Simulation summary

[r2SCAN on PBEsol geometries] TiSi2 in Fddd, S randomly substituted for Si, 11.9 per 100 lattice sites, or 18% of the Si sites: approximate relative contribution of titanium to the PDOS at E_F = 77 %, approximate relative contribution of silicon to the PDOS at E_F = 17 %, approximate relative contribution of sulfur to the PDOS at E_F = 6 %
[r2SCAN on PBEsol geometries] CuAl2 in I4/mcm, W randomly substituted for Al, 2.9 per 100 lattice sites, or 4% of the Al sites: approximate relative contribution of copper to the PDOS at E_F = 45 %, approximate relative contribution of aluminum to the PDOS at E_F = 34 %, approximate relative contribution of tungsten to the PDOS at E_F = 21 %